Simulation summary

When SnSi₂Ge₃ [No. 156] (-1.5% uniaxial strain along [1-100]) is calculated with GGA-PBEsol, the volume is 23.4 Å³ per atom.
We ran PET-MAD-S 1.6+D3(BJ) (machine-learned potential) on tetragonal HfO₂ (-1.2% biaxial strain in the (001) plane) and found that its energy relative to the unstrained cell is 6.196 meV/atom and its mean in-plane stress, positive in tension is -7.635 GPa.
When La₂AlNiO₆ [No. 123] (+0.5% biaxial strain in the (001) plane) is calculated with GGA-PBEsol, the lattice constant a is 3.815 Å, the lattice constant c is 7.494 Å, the density is 6.995 g/cm³, the mean distance to the nearest neighbour is 2.040 Å, the shortest distance from O to its first shell of neighbours is 1.864 Å and the longest distance from O to its first shell of neighbours is 1.908 Å.
When NbW₂MoS₈ [No. 187] is calculated with GFN1-xTB (tight binding), the elastic constant C33 is 88.18 GPa and the elastic constant C44 is 7.15 GPa.
When NaBaZrBiO₆ [No. 216] (+1% biaxial strain in the (001) plane) is calculated with PET-OMat-S (machine-learned potential), the energy relative to the unstrained cell is 2.728 meV/atom and the mean in-plane stress, positive in tension is 2.858 GPa.
We ran DFT-LDA on WMo₃N₄ [No. 164] and found that its density of states within about 0.2 eV of the Fermi level is 0.432 states/eV per atom.
When SnGe₃O₈ [No. 12] is calculated with GGA-PBEsol, the volume is 10.1 Å³ per atom.
We ran optB88-vdW on CuInClBr [No. 38] and found that its volume is 23.5 Å³ per atom.
We ran PET-MAD-S 1.6 (machine-learned potential) on SnSi₃O₈ [No. 156] and found that its volume is 19.3 Å³ per atom.
We ran r2SCAN meta-GGA on InNbC₂ [No. 186] and found that its hole mass (harmonic mean over directions) is 0.638 m_e.
When InGa₂PAs₂ [No. 156] (-3.6% uniaxial strain along [1-100], other dimensions held) is calculated with GGA-PBE, the mean distance to the nearest neighbour is 2.442 Å, the shortest distance from P to its first shell of neighbours is 2.377 Å and the longest distance from P to its first shell of neighbours is 2.452 Å.
When Cu3Bi [Fm-3m] is calculated with GGA-PBE (remark: doubtful: the cell is unstable against strain in DFT), the elastic constant C11 is 72.36 GPa, the elastic constant C12 is 94.00 GPa and the elastic constant C44 is -44.50 GPa.
We ran GGA-PBE on a sheet of HfTe2 and found that its density of states within about 0.2 eV of the Fermi level is 0.243 states/eV per atom and its mean in-plane Young's modulus of the sheet is 44.02 N/m.
When a 2D sheet of SnCdTe₂ is calculated with HSE06@PBE, the calculated band gap is 1.55 eV.
When AgCuI₂ [No. 156] is calculated with r2SCAN meta-GGA, the formation energy is -0.35 eV per atom.
We ran PET-OMat-S (machine-learned potential) on AgCrS₂ [No. 160] (+2% biaxial strain in the (0001) plane) (remark: without LO-TO splitting) and found that its highest zone-center phonon frequency is 358 cm⁻¹.